splitting of surface-bound HCl into chlorine and hydrogen adatoms on the (111) face of rhodium precovered with 6.0 iodine atoms per square nanometer, lateral cell area: 1.01 nm² by RPBE//rev-vdW-DF2 (remark: not checked against measurements) => reaction energy (each species adsorbed separately) -0.32 eV
clean W(110), reaction FC6H4NH2 → C6H5FN* + H* (by N-H scission), slab cell with a surface area of 1.13 nm² by r2SCAN+rVV10 (remark: not checked against measurements) => reaction energy (from the separated reactants to the adsorbed products) -3.78 eV
surface reaction SiHCl* → SiCl* + H* on the Si-terminated PtSi(011) surface (axes b < a < c) by RPBE//rev-vdW-DF2 (remark: not checked against measurements) => reaction energy (each species adsorbed separately) -0.47 eV
elementary step CH3C(O)2CHC(CH3)O* + * → CH3C(CH)O* + CH3C(O)O* on Ir(211) by optB88-vdW//rev-vdW-DF2 (remark: not checked against measurements) => reaction energy (each species adsorbed separately) -1.69 eV
cyclo[CH2CHCHCHCHCH](ad) → C6H6(ad) + H(ad) on molybdenum (110) by RPBE//rev-vdW-DF2 (remark: not checked against measurements) => reaction energy (each species adsorbed separately) -0.83 eV
the reaction AlCl4* → AlCl3* + Cl* on Al-terminated Al3Ti(110) by r2SCAN+rVV10//rev-vdW-DF2 (remark: this method puts whole depositions too far uphill) => reaction energy (each species adsorbed separately) -0.36 eV
H-covered GaN(0001), with one Si atom in the nearest like top site that isn't bonded to the site, reaction H* + H* → H2(g) (recombinative desorption) at two neighbouring top atoms (Ga-H and Ga-H), 3/4 ML H, 1.05 nm² supercell by r2SCAN+rVV10 (remark: not checked against measurements; its electronic state is in doubt) => reaction energy (to the separated products) 2.24 eV, desorption energy of the gaseous product 0.17 eV
the reaction SiHCl* → SiH* + Cl* on Ru(0001) by r2SCAN+rVV10//rev-vdW-DF2 (remark: not checked against measurements) => reaction energy (each species adsorbed separately) -0.52 eV